Crystal & Symmetry & Case & Functional & Remark & Specific surface energy [J/m^2] \\
\hline
intermetallic Y$_{3}$NiRh & #11 & (0 0 1) surface, non-spin-polarized & DFT (r2SCAN) & - & 1.06 \\
intermetallic BaZn$_{3}$Sn & #107 & (1 0 3) surface & DFT (r2SCAN) & - & 0.64 \\
LiScTeSe & #156 & (11$\bar{2}$0) surface & r²SCAN+rVV10 & - & 0.63 \\
SrRh3P2 & C2/m & (100) surface & DFT (r2SCAN) & - & 1.20 \\
intermetallic Fe$_{3}$Co$_{2}$ & #139 & (1 1 0) surface & DFT (r2SCAN) & - & 2.69 \\
NaYO2 & R-3m & (10-14) surface & DFT (r2SCAN) & - & 0.83 \\
copper silicide Cu$_{5}$Si$_{2}$ & #12 & (1 1 1) surface & DFT (r2SCAN) & - & 1.12 \\
magnesium zinc beryllium telluride Mg$_{8}$ZnBe$_{7}$Te$_{16}$ & #82 & (1 1 4) surface & DFT (r2SCAN) & - & 0.37 \\
palladium germanide Pd$_{3}$Ge & #140 & (1 0 0) surface & RPBE & - & 1.08 \\
sodium strontium arsenide NaSrAs & #189 & (11$\bar{2}$0) surface & DFT (r2SCAN) & may be polar & 0.73 \\
potassium mercury antimonide KHgSb & #194 & (11$\bar{2}$3) surface & DFT (r2SCAN) & - & 0.34 \\
holmium cadmium germanide Ho$_{2}$CdGe$_{2}$ & #127 & (3 1 0) surface & DFT (r2SCAN) & - & 1.17 \\